Computed values

When the ligand transfer F* + HCOOH → HCOO* + HF, which hands HCOO to a top Hf atom (originally bonded to 6 F) on HfF4(100) (1.52 nm² cell) is calculated with transition-state theory on r2SCAN+rVV10 (remark: this method missed its lab check on barriers; the products lie above the transition state), the base-10 logarithm of the forward rate constant in s⁻¹ at 150 °C, with the adsorbed state as the initial state is -1.0, the base-10 logarithm of the forward rate constant in s⁻¹ at 250 °C, with the adsorbed state as the initial state is 1.6 and the base-10 logarithm of the forward rate constant in s⁻¹ at 350 °C, with the adsorbed state as the initial state is 3.3. When iron substituting for hafnium in hafnon (HfSiO4) (charge -1, spin 5/2, about D2d symmetry, nucleus: O with 1 Si at 1.63 Å and 2 Hf at 2.12 to 2.27 Å, 4.49 Å from the atom with the most spin, mean of 4 alike) is calculated with HSE, the ¹⁷O principal hyperfine coupling constant (smallest in magnitude) is -0.15 MHz, the principal component of A(¹⁷O) with the second-largest magnitude is -0.18 MHz, the ¹⁷O A-tensor eigenvalue of largest magnitude is -0.91 MHz and the core correction A1c to the ¹⁷O Fermi-contact hyperfine coupling is 0.12 MHz. We ran rev-vdW-DF2 on HCO(ads) on Rh(211) precovered with cyclopentadienyl (Cp) groups at 1.7 per nm² (lateral cell area: 1.78 nm²) (remark: the search may have missed a lower arrangement of the layer) and found that its shortest C–Rh bond length between adsorbate and surface is 1.91 angstrom, its shortest O–Rh bond length between adsorbate and surface is 2.13 angstrom, its C–H bond distance in the adsorbate is 1.11 angstrom and its C–O bond distance in the adsorbate is 1.26 angstrom. We ran rev-vdW-DF2 on the reaction Co(acac)2(g) + 0.6735 SiH(CH3)3(g) → Co(s) + 0.6735 Si(CH3)3(OC(CH3)(CHC(CH3)(O)))(g) + 0.9388 CHCCHCO(g) + 6/7 CO2(g) + 2.02 CH4(g) (acac: acetylacetonate) (remark: this method missed its lab check, putting depositions too far uphill) and found that its ΔE_elec of reaction is 1.76 eV, its ΔrG at 200 °C, pi = 1 bar for every gas is -0.69 eV, its ΔrG at 300 °C, pi = 1 bar for every gas is -1.16 eV and its ΔrG at 400 °C, pi = 1 bar for every gas is -1.62 eV. We ran r2SCAN ΔSCF on r2SCAN+rVV10 geometries on a surface Hf atom (bonded to 6 O, and to O of the adsorbate; 1.8 Å below the adsorbate-free surface's top heavy atom; one of 2 alike) beside the adsorbed product of the step O-Hf(OtBu)3* + H2O → O-Hf(OH)(OtBu)2* + tBuOH (earlier: Hf(OtBu)4 binds at O-H and loses OtBu as tBuOH) on hydroxylated monoclinic HfO2(-111) surface (2.3 terminal OH/nm², 2.3 bridging OH/nm²) (at a coverage of 0.76/nm²) (remark: its lab check passed, but had no case like this; the product may have lower forms; less sure for a transition metal in a compound) and found that its Hf 4f7/2 core-level shift with respect to the substrate line is 0.17 eV, its Hf 4f7/2 initial-state shift vs. the substrate line is 0.09 eV and its final-state component of the Hf 4f7/2 CLS (referenced to the substrate line) is 0.08 eV. We ran HSE06 on r2SCAN geometries on a Zn atom (bonded to 4 O; 3.67 Å from the defect) at an O vacancy holding one H (charge -1; as H on metal; the missing O was bonded to 1 In and 2 Zn; nearest metals Zn at 1.8 Å, In at 2.4 Å, Zn at 2.4 Å, In at 3.4 Å and Zn at 3.7 Å) in a-In-Zn-O (cation ratio In:Zn = 1:1) (remark: such values missed their lab check; a learned potential made the glass; it may ionize in a larger cell; metals trap two of the electrons, and in HSE06 such forms are almost never as stable as charge +1) and found that its ⁶⁷Zn quadrupolar coupling constant C_Q is 17.6 MHz. We ran HSE06 on r2SCAN geometries on Ge on In's site at the In core of the perfect 60° dislocation in cubic InP (#216) (Burgers vector 1/2⟨110⟩, line along ⟨110⟩, glide plane (111), core structure: glide set, with a 5/7 ring and a single period, one defect per 16.7 Å of line) (remark: the same calculation in r2SCAN missed its lab check in Si; includes the potential of a charged line, which depends on the cell) and found that its binding energy to the dislocation (positive = attractive) at a Fermi level 0.24 eV above the VBM is 0.51 eV and its binding energy to the dislocation (positive = attractive) at a Fermi level 1.2 eV above the VBM is 1.18 eV. We ran r2SCAN-D4/SMD//B3LYP-D4 with no outer waters on the aqueous conversion of [Hf(C4H6NO4)(OH)3(H2O)2] (distorted octahedral, singlet, ligand bound by 1 carboxyl O, protonated at amine N) to [Hf(C4H6NO4)(OH)3(H2O)] (octahedral, singlet, ligand bound by 2 carboxyl O, protonated at amine N) (balanced by liquid water; ligand, in any protonation state: L-aspartate) (remark: not checked against measurements) and found that its ΔG° at 25 °C is 12.8 kJ/mol. When technetium substituting for magnesium in cubic MgO (#225) (charge +3, spin 1, about D4h symmetry, nucleus: Mg with 6 O at 2.03 to 2.18 Å, 3.06 Å from the atom with the most spin, mean of 8 alike) is calculated with PBEsol on HSE06 geometries, the CQ(²⁵Mg) is -2.65 MHz and the net unpaired spin inside the atomic Voronoi polyhedron is 0.005 electrons. We ran r²SCAN on monoclinic (P21/c) HfO2 with Sr on 3.12% of the cation sites and Mo on 3.12% of the cation sites (stress-free, one quasi-random Hf30SrMoO64 cell) (remark: not checked against measurements) and found that its energy above the polar orthorhombic phase (Pca2_1) is -49.3 meV per formula unit. When F on O's site next to Zn on Al's site in α-Al2O3 (R-3c) (in its lowest form at each charge) is calculated with DD-r2SCAN (remark: not checked against measurements), the relaxation volume in charge state 0 is 5.7 Å³, the strain derivative of the formation energy in charge state 0 under tensile biaxial strain in the (001) plane is -170 meV/%, the lowest slope of formation energy vs. tensile strain among defect orientations, uniaxial stress along [100], charge 0 is -80 meV/% and the maximum ∂E_form/∂ε over orientations, uniaxial tension along [100] with lateral relaxation, charge state 0 is -46 meV/%. When the etch step *GaBr2 + Br2(g) → *GaBr2-Br + Br (on 1 As), where Br is shared with In (Br2 splitting its Br-Br bond; once the site has reacted with 2 Br2) on clean In0.5Ga0.5As(110) slab (A = 1.46 nm² per surface cell) is calculated with HSE06-D3(BJ)//r2SCAN+rVV10 (remark: not checked against measurements; a barrierless path may exist; a higher saddle may lie on the way; a lower path may exist; the alloy is an ordered stand-in; the reference surface relaxed to a lower form; the saddle covers only a later part of the step; the saddle covers only part of the step), the barrier height for the reverse reaction is 0.18 eV. When gaseous Al(CH2Ph)Cl2 (name: (benzyl)dichloroaluminium) is calculated with binary-encounter-Bethe (BEB) theory on G0W0 levels//ωB97X-D3(BJ) (remark: this method missed its lab check), the maximum total EI cross section is 26.1 Å². When a Zn atom (neighbours O at 1.92, 1.99 and 2.04 Å; nearest metal Ga at 2.54 Å; 1.7 Å from the defect) at an O vacancy with one H 2.5 Å away (charge 0; as H on metal; the missing O was bonded to 1 Ga and 2 Zn; the metals nearest to the vacant site are Ga at 1.6 Å, Zn at 1.7 Å, Zn at 2.3 Å, Ga at 3.2 Å and Ga at 3.4 Å) in a-Ga-Zn-O (cation ratio Ga:Zn = 1:1) is calculated with HSE06 on r2SCAN geometries (remark: a learned potential made the glass; this form is never the stable one in HSE06), the site-projected s spin magnetisation (PAW sphere) is 0.084 electrons, the np↑ − np↓ within the atomic PAW sphere is 0.074 electrons and the d spin density integrated over the atom's PAW sphere is 0.006 electrons. When an O atom (bonded to 1 Ga and 2 Zn; 3.10 Å from the defect) at an O vacancy holding one H (charge -1; as H on metal; the missing O was bonded to 1 Ga and 2 Zn; nearest metals Zn at 1.2 Å, Zn at 1.8 Å, Ga at 1.9 Å, Zn at 3.3 Å and Ga at 3.8 Å) in amorphous InGaZnO4 of low density (5.53 g/cm³) is calculated with r²SCAN (remark: not checked against measurements; a learned potential made the glass; it may ionize in a larger cell; metals trap two of the electrons, and in HSE06 such forms are almost never as stable as charge +1; without the cell's charged background, about 0.2 eV higher per unit of positive charge; with the core hole its sign may differ), the ΔEB(O 1s, initial state) with respect to the pristine-film O average is 0.28 eV and the initial-state O 1s core-level binding energy shift relative to the same atom in the defect-free structure is -0.08 eV. We ran LAK on r2SCAN geometries on an O atom (bonded to 1 In, 1 Ga and 2 Zn at 1.84 to 2.25 Å) in amorphous In-Ga-Zn oxide (In:Ga:Zn = 1:1:4) (defect-free, quenched sample 5) (remark: such values missed their lab check; a learned potential made the glass) and found that its ¹⁷O C_Q is 2.85 MHz. When the band of the bend of CH bonded to two C and Ru (mixed with the C-C stretch of CH bonded to two C and Ru; the 4th highest in wavenumber of 6 such; 2 modes per cell) at the reacting site after the step RuCp2 → Ru(C5H5)* + C5H5* on uncovered (111) face of copper (A_cell = 0.9 nm²) is calculated with r2SCAN+rVV10 (remark: such values missed their lab check in r2SCAN+rVV10; the product may have lower forms), the intensity-weighted mean harmonic frequency is 1004 cm⁻¹ and the harmonic wavenumber with deuterium substituted for hydrogen is 772 cm⁻¹. When the manganese-arsenic pair (Mn_Ga–As_N) in wurtzite GaN (#186) (global-minimum configuration found for each charge state) is calculated with r²SCAN (remark: not checked against measurements), the acceptor level (0/-1) above Ev is 2.23 eV, the shift per unit pressure of the (0/-1) defect level measured from the valence band edge, ET − EV is 20 meV/GPa and the pressure dependence of the (0/-1) level depth below EC, d(EC − ET)/dP is 16 meV/GPa. We ran RPBE//rev-vdW-DF2 on the reaction CH3C(CH2)CH3* → CH3C(CH)CH3* + H* on Si-terminated Mo5Si3(110) (remark: not checked against measurements) and found that its ΔE of reaction with adsorbates at infinite separation is 0.33 eV. When rocksalt MgO with 4 Mg replaced by Cd in a supercell of 16 formula units (one SQS supercell relaxed to zero stress, P1 symmetry, pseudocubic a ≤ b ≤ c) is calculated with GGA-PBEsol (remark: the same calculation in PBEsol on the r2SCAN+rVV10 structure missed its lab check), the high-frequency dielectric constant along a is 3.86, the ε∞ (E ∥ b) is 3.86 and the ε∞ along c is 3.97. We ran rev-vdW-DF2 on the surface step WF6* + H* → WF5* + HF* on the (110) face of tungsten (remark: this method puts whole depositions too far uphill; an adsorbed state has a lower form, perhaps behind a barrier) and found that its ΔE of reaction with adsorbates at infinite separation is -0.37 eV. When an In atom (bonded to 5 O; 3.55 Å from the defect) at interstitial H (charge -1; as H on metal; nearest metals Zn at 1.6 Å, Zn at 1.7 Å, In at 3.1 Å, In at 3.4 Å and Zn at 3.4 Å) in amorphous indium gallium zinc oxide with an atomic ratio of In:Ga:Zn = 5:1:6 is calculated with r²SCAN (remark: such values missed their lab check, which had only other elements; a learned potential made the glass; usually not the lowest form at this charge; includes a lasting rearrangement of the glass), the nuclear quadrupole interaction constant C_Q(¹¹⁵In) is -210 MHz and the ηQ is 0.38. When the N2H4* → NH2NH* + H* step on iridium(111) carrying 2.5 preadsorbed N,N'-dimethylacetamidinate (Me-amd) ligands per nm² (1.61 nm² cell, Me-amd: N,N'-dimethylacetamidinate) is calculated with harmonic transition-state theory on optB88-vdW//rev-vdW-DF2 (remark: the same calculation in rev-vdW-DF2 missed its lab check on clean surfaces' barriers; any barrier to entering the layer is left out), the log10 of the unblocked reaction probability per gas-surface encounter at 300 °C (no blocking by the layer) is -0.1. We ran transition-state theory on r2SCAN+rVV10 on the reaction H2O(g) + CH3* → OH* + CH4(g) (exchange with a surface group; the molecule's H atom bonds to the surface group's C atom, and the rest of the molecule stays on the surface) at a surface In atom on otherwise clean InN(11-20) surface (with an H-terminated N neighbour, 1.40 nm² supercell) (remark: not checked against measurements) and found that its base-10 logarithm of the per-site rate (s⁻¹, per free site) of barrier crossing from the gas at 1 Torr and 400 °C is 3.2, its base-10 logarithm of the per-site rate (s⁻¹, per free site) of barrier crossing from the gas at 1 Torr and 550 °C is 2.9, its base-10 logarithm of the per-site rate (s⁻¹, per free site) of barrier crossing from the gas at 1 Torr and 700 °C is 2.7, its base-10 logarithm of the rate constant (s⁻¹) at 400 °C, with the adsorbed state as the initial state is 3.9, its base-10 logarithm of the rate constant (s⁻¹) at 550 °C, with the adsorbed state as the initial state is 5.5 and its base-10 logarithm of the rate constant (s⁻¹) at 700 °C, with the adsorbed state as the initial state is 6.5.